Compound, Space group, System, Method, E_CBM − ESS (lowest unoccupied surface state) [eV], Mean tensile surface stress (τ11 + τ22)/2 [N/m]
Ca3AsN, Pnma, "(121)-oriented surface, outermost layer 4 Ca, subsurface Ca", DFT-r2SCAN, 0.56, 0.7
cubic antiperovskite Sr3BiN, -, "(100)-oriented surface, outermost layer a half-occupied layer of Sr2N, subsurface SrBi", r²SCAN+rVV10, 0.26, 0.8
PbC2O4·2H2O, Pnma, "(100)-oriented surface, outermost layer 2 O, subsurface 2 H", r²SCAN+rVV10, 0.10, 0.8
Ca2TaN3, Cmc2_1, "(100)-oriented surface, outermost layer Ca, subsurface N", DFT-r2SCAN, 1.14, 1.5